Simulation summary

BaCaO6Sn2 (I-42m, tetragonal); DFT-PBE; heat of formation: -2.15 eV/atom
BaHfO6SrTi (Pmmm, orthorhombic); DFT-PBEsol; heat of formation: -3.35 eV/atom
GeSn (P6_3mc, hexagonal); PW91; heat of formation: 0.04 eV/atom
Al3BSb4 (P-43m, cubic); DFT-PBEsol; heat of formation: 0.12 eV/atom
NiSiV (F-43m, cubic); DFT-PBE; heat of formation: -0.32 eV/atom
Al3Ga3PN5 (P1); DFT (r2SCAN) (remark: doubtful: it includes the strain energy of another functional's geometry); heat of formation: -0.86 eV/atom
Co2FePt (C2/m, monoclinic); DFT (LDA); heat of formation: 0.00 eV/atom
LaNb2O8Y (C2, monoclinic); DFT-PBEsol; heat of formation: -3.22 eV/atom